With PET-OMAD-S (machine-learned potential), we obtain for In2GaNAs2 [P3m1] an elastic stiffness c11 of 37.46 GPa, an elastic stiffness c12 of 95.80 GPa, an elastic stiffness c13 of 46.71 GPa, an elastic stiffness c33 of 145.0 GPa and an elastic stiffness c44 of 23.19 GPa.